{"formula": "C", "sg": "#227", "case": "Al–vacancy pair, net magnetization 0 μB (q = +1), 1 μB (q = 0)", "xc": "r2SCAN meta-GGA", "remark": "such values missed their lab check", "emission width at 0 K (hole capture at charge 0) [eV]": 0.16}
{"formula": "Ga2O3 (amorphous)", "case": "Ga atom (bonded to 5 O at 1.86 to 2.04 Å), sample 7, generated by quenching, no defect introduced", "xc": "HSE06 on r²SCAN geometries", "remark": "such values missed their lab check; a learned potential made the glass", "quadrupole coupling C_Q of ⁷¹Ga [MHz]": -28.0}
{"formula": "Zn4/MoS2 monolayer, freestanding, with 1 in 16 top S atoms vacant", "case": "best structure from the search, no reaction with the substrate", "xc": "rev-vdW-DF2", "remark": "the same calculation in r2SCAN+rVV10 missed its lab check; a cluster changed between flat and heaped in this method; the flat form isn't level", "energy per atom relative to the bulk metal [eV]": 0.52, "binding energy per atom against free atoms (positive if bound) [eV]": 0.58}
{"formula": "amorphous GeSe2", "case": "reaction Ge-Se + H2O → Ge-OH + H-Se of one molecule with one Ge-Se bond, at one 2.36 Å bond picked as typical, with the attacked Ge bonded to 4 Se, and the leaving Se to 2 Ge at an angle of 95° to the bond", "xc": "r²SCAN on r²SCAN+rVV10 geometries", "remark": "the same calculation in r2SCAN+rVV10 missed its lab check on reaction energies; a learned potential made the glass; other bonds change too", "reaction energy (from the free gas and the empty glass, negative if favourable) [eV]": 0.52}